DFT results

Compound & Symmetry & System & Theory & Remark & Result \\
\hline
ordered Sn0.25Ge0.75P & C2/m & - & PET-OMat-S (machine-learned potential) & doubtful: it includes the strain energy of another functional's geometry & ΔE_mix vs. R-3m GeP and R-3m SnP 20.38 meV atom⁻¹ \\
hafnium cobalt arsenide HfCo4As2 & P4_2/mnm & tin substitutional on arsenic (Sn_As), 1 in 8 & PBEsol & - & electronic density of states near the Fermi level (within about 0.4 eV) 1.075 states/eV per atom; DOS spin polarization near EF -18.88 %; total spin magnetic moment of the cell 9.659 μ_B; largest local magnetic moment (spin contribution) 0.684 μ_B \\
NaAlP2Se6 & - & arsenic substitutional on phosphorus (As_P) in a sheet, 25% As & HSE06 & - & electron affinity χ 3.85 eV \\
Rh-Pd-Ni compound RhPd4Ni4 & - & film, in (100) orientation,, about 8 Å thick (on the ordered crystal's own axes), with Pt for the outermost Ni & BEEF-vdW & - & E_vac − EF 5.37 eV \\
Pd4Cu3In2 & C2/m & (010) surface, 8.1 Å film & HSE06 & - & electronic density of states near the Fermi level (within about 0.2 eV) 0.291 states/eV per atom \\
(010)-oriented ordered LiBr0.5I0.5 surface & Cm & 4.3 Å film & LDA & doubtful: it includes the strain energy of another functional's geometry & γ_surf 0.23 J/m^2 \\
hafnium selenide Hf2Se3 & P-31c & neutral native hafnium interstitial (Hf_i), 40-atom cell & MS2 & - & electronic density of states near the Fermi level (within about 0.4 eV) 0.503 states/eV per atom \\
BaIn & Cmcm & (010) surface, 18.7 Å film & PBEsol & - & calculated band-gap energy 0.00 eV \\
Sr-Pd-In compound SrPd4In & F-43m & - & PBEsol & - & E_f -0.50 eV atom⁻¹ \\
Hf3Se4 & C2/m & - & PET-OMat-S (machine-learned potential) & without LO-TO splitting & highest-frequency Γ mode without LO–TO splitting 217 1/cm \\
La5Si2Sb & Fmmm & neutral antimony-site vacancy (V_Sb), 32-atom cell, from the pure elements & MACE-MPA-0 (machine-learned potential) & - & formation energy 3.47 eV \\
scandium silver oxide ScAgO2 & P6_3/mmc & - & SevenNet-0 (machine-learned potential) & - & mean atomic volume 14.2 Å³ per atom \\
Y6BiAs2S3 & P-1 & neutral sulfur-site vacancy (V_S) (site 1 of 2), 36-atom cell & optB88-vdW & - & electronic density of states near the Fermi level (within about 0.4 eV) 0.356 states/eV per atom \\
lithium barium niobium nitride Li3Ba2NbN4 & C2/c & (001) facet, 19.1 Å film & r2SCAN+SOC & doubtful: it includes the strain energy of another functional's geometry & γ_surf 0.93 J/m^2 \\
(100)-oriented BaSF surface & C2/m & 5.9 Å film & vdW-DF3-opt1 & - & electron affinity χ 1.70 eV \\
Sr-Mg-Zn compound SrMgZn & P-6m2 & cadmium substitutional on zinc (Cd_Zn), 1 in 12 & PBEsol & - & substitution energy -0.29 eV \\
Ag8AlGa5 & Pm & - & PET-MAD-S 1.6 (machine-learned potential) & - & polycrystalline transverse sound velocity 1.481 km/s; Debye temperature (elastic) 193.6 K \\
BeZnSi2As4 & I-4 & - & PBEsol & doubtful & CBM effective mass 0.30 mₑ \\
Sc-Ir-Co compound Sc3Ir2Co & Cmmm & - & PBEsol & - & magnetic moment per atom 0.05 μB per atom \\
strontium tantalum titanium oxide Sr3TaTi2O9 & P-3m1 & - & r2SCAN+SOC & - & electronic density of states near the Fermi level (within about 0.4 eV) 0.204 states/eV per atom \\
CsClF2 & C2/m & - & PBEsol & - & lowest zone-center optical phonon frequency (negative if imaginary) 62.93 1/cm \\
PtNiF2 & R-3m & - & PET-OMat-S (machine-learned potential) & without LO-TO splitting & highest-frequency Γ mode without LO–TO splitting 506 1/cm \\
hafnium vanadium oxide HfVO4 & C2/m & aluminum substitutional on vanadium (Al_V), 1 in 6 & PBEsol & - & total spin magnetic moment of the cell 4 μ_B; largest local magnetic moment (spin contribution) 0.650 μ_B \\
cubic Laves phase LaAl2 & Fd-3m & neutral N interstitial, 24-atom cell, Al-rich & PBEsol & doubtful & formation energy -0.90 eV \\